Crystal; Space group; System; Method; Remark; Isotropic ¹⁴N hyperfine coupling a [MHz]; Axial ¹⁴N hyperfine coupling b (A∥ = a + 2b) [MHz]; Quadrupole coupling eQVzz/h of ¹⁴N [MHz]; Field-gradient asymmetry η; Net spin on the atom (in its Voronoi cell) [electrons]; Net s spin on the atom (in its PAW sphere) [electrons]
wurtzite AlN; P63mc; Ca on Al's site next to interstitial H, charge -1, spin 1/2, about Cs symmetry, nucleus: N with 3 Al at 1.82 to 1.85 Å and 1 Ca at 2.21 Å, 2.13 Å from the atom with the most spin, mean of 2 alike; HSE06; this charge is never the stable one; 17.4; 6.01; -1.22; 0.36; 0.111; 0.007